C(O)–Zr(Si) in quartz (O2Si) in P3_221, trigonal (defect charge of +2) was studied in DFT (r2SCAN) (remark: such values missed their lab check), where its initial-state O 1s BE shift vs. pristine bulk (one atom, 1.8 Å from defect center) equals 4.23 eV, its initial-state O 1s BE shift vs. pristine bulk (one atom, 1.9 Å from defect center) equals 1.63 eV, its initial-state O 1s BE shift vs. pristine bulk (one atom, 2.1 Å from defect center) equals 1.61 eV, its initial-state Si 2p BE shift vs. pristine bulk (one atom, 2.6 Å from defect center) equals 2.03 eV, its initial-state O 1s BE shift vs. pristine bulk (one atom, 2.7 Å from defect center) equals 2.85 eV and its O 1s XPS BE shift vs. pristine bulk in the initial-state approximation (single atom 3.4 Å from the defect centre, 4th highest in value of 4 environments at this distance) equals 1.47 eV.